{"compound": "Y4Al4O11", "space_group": "No. 6", "system": "mobile holes (h⁺)", "method": "HSE06 with spin–orbit coupling", "Seebeck coefficient at 300 K and a carrier concentration of 1e+18 cm⁻³ [uV/K]": 513, "Seebeck coefficient at 300 K and a carrier concentration of 1e+19 cm⁻³ [uV/K]": 318, "Seebeck coefficient at 300 K and a carrier concentration of 1e+20 cm⁻³ [uV/K]": 144, "Seebeck coefficient at 300 K and a carrier concentration of 1e+21 cm⁻³ [uV/K]": 34}